Computed values

Q: What does r2SCAN+rVV10 give for the (02-1) facet of triclinic AgAuNb4Br4F24 (space group No. 2)?
A: The surface formation energy is 0.16 J/m².

Experimentally, MgSiO3 (perovskite, Pnma) has a shear modulus of 184.2 GPa (298 K, Voigt-Reuss-Hill average). Experimentally, MgSiO3 (phase not stated) has a Young's modulus of 90 GPa (ceramic).
Task: estimate the r2SCAN+rVV10 result for clinoenstatite (MgSiO3).
Answer: elastic shear modulus 81 GPa and Young's modulus (Y) 201 GPa

Task: estimate the HSE06 result for monoclinic CaNiScO4 (space group No. 14).
Answer: ΔHf -2.56 eV per atom

Task: estimate the r2SCAN+rVV10 result for monoclinic NbSn2Bi (space group No. 12).
Answer: cell volume per atom 25.0 Å^3/atom